We ran r²SCAN on a neutral missing Ta atom (site 3 of 5) in ordered Ta2.5Nb1.5CN (P3m1) (relative to the pure elements, supercell of 48 atoms) and found that its defect formation enthalpy ΔH_f is 2.8 eV.
When the neutral B self-interstitial in Rh6Mn2B (Fm-3m) (relative to the pure elements, supercell of 36 atoms) is calculated with HSE (remark: doubtful: it includes the strain energy of another functional's geometry), the defect formation enthalpy ΔH_f is -0.6 eV.